With vdW-DF-cx, we obtain for triclinic Te2O3F2 in P-1 (+1% biaxial strain in the (001) plane) a calculated bandgap of 3.44 eV. With PBE0, we obtain for tetragonal Fr2LiScBr2Cl4 in I4/mmm a calculated bandgap of 5.65 eV. Calculations on rhombohedral CdGa2Te4 (cadmium gallium telluride) in R-3m (on the lattice of MgGa2Te4) with HSE06+D3(BJ) (remark: doubtful) yield a calculated bandgap of 0.43 eV. Calculations on ilmenite-type LiNbO3 in R-3 (+0.5% biaxial strain in the (0001) plane) with M11-L yield a calculated bandgap of 4.36 eV. In experiments on unstrained LiNbO3 (trigonal, R3c), the band gap is 4.0 eV. Calculations on orthorhombic K2PdS2 in Cmc21 with HSEsol yield a calculated bandgap of 2.30 eV. With HSE06, we obtain for triclinic SrAg2SiS3Se in P1 (on the lattice of BaAg2SiS3Se) (remark: doubtful) a calculated bandgap of 1.74 eV. With rSCAN, we obtain for tetragonal CaPdNiP2 in I-4m2 (+3.6% uniaxial strain along [001]) a calculated bandgap of 0.00 eV. Calculations on CdInPS in R3m with r2SCAN+D3(BJ) yield a calculated bandgap of 1.12 eV.